Calculated properties

r2SCAN+rVV10 gives a surface Pd atom (bonded to 9 Pd, and to 2 C of the adsorbate; 0.2 Å above the adsorbate-free surface's top heavy atom) beside intact adsorbed hexafluoroacetylacetone (enol) on bare Pd(111) surface (adsorbed at an areal density of 0.95/nm²) a shortest bond length Pd-Pd of 2.74 Å, a longest bond length Pd-Pd of 2.90 Å, a shortest bond length Pd-C (to the adsorbate) of 2.16 Å and a longest bond length Pd-C (to the adsorbate) of 2.23 Å.